Task: estimate the r²SCAN with hybrid band edges result for amorphous Zr0.9Ge0.1O2 on GaN (remark: a learned potential made the glass).
Answer: hole barrier 0.974 eV

Task: estimate the r²SCAN with HSE06 band edges result for Ba on top of HfO₂ (remark: a learned potential made the glass; doubtful).
Answer: hole barrier 4.57 eV

Q: What does r²SCAN with HSE06 band edges give for NiSi₃ on top of Al₂O₃ (remark: a learned potential made the glass; doubtful)?
A: The hole barrier is 4.34 eV.

Q: What does r²SCAN with HSE06 band edges give for W₃Ir on top of SiO₂ (remark: a learned potential made the glass; doubtful)?
A: The hole barrier is 4.89 eV.

Task: estimate the r²SCAN with hybrid band edges result for the Ga₂O₃/4H-SiC insulator-semiconductor interface (remark: a learned potential made the glass).
Answer: hole barrier 2.56 eV
When the interface of SiC with Ga2O3 (amorphous) is measured, the valence band offset is 2.8 eV (SiC's edge is the higher, amorphous Ga2O3 with 6H-SiC, by PVD, XPS Kraut method).

Q: What does r²SCAN with hybrid band edges give for the Zr₀.₈Al₀.₂O₁.₉/4H-SiC insulator-semiconductor interface (remark: a learned potential made the glass)?
A: The hole barrier is 2.13 eV.

Task: estimate the r²SCAN with hybrid band edges result for amorphous Nb0.7Ti0.3O2.35 on GaN (remark: a learned potential made the glass).
Answer: hole barrier 1.44 eV

Task: estimate the r²SCAN with HSE06 band edges result for FeNb on top of HfO₂ (remark: a learned potential made the glass; doubtful).
Answer: hole barrier 4.15 eV